Calculated properties

| crystal | space group | case | method | volume [Å^3/atom] |
|---|---|---|---|---|
| InAu2Zr3 | #123 | +2% strain applied along the [001] axis | PBEsol | 20 |